{"formula": "BiPbFr", "sg": "Imm2", "case": "(010) face, 10.8 Å film", "xc": "DFT-HSE06", "theoretical smallest valence-to-conduction band gap at the same k-point [eV]": 0.931}
{"formula": "PbZrF6", "sg": "Cmme", "case": "(110) surface, 15.6 Å film", "xc": "vdW-DF3-opt1", "theoretical smallest valence-to-conduction band gap at the same k-point [eV]": 5.169}